Calculated properties

Q: What does PBEsol give for antipolar o-HfO2 (Pbca) with 9.38% of cation sites occupied by Sc and 9.38% by P (unstressed, disorder represented by a single Hf26Sc3P3O64 quasirandom cell) (remark: not checked against measurements)?
A: The energy relative to the polar Pca21 phase is 12.2 meV per formula unit.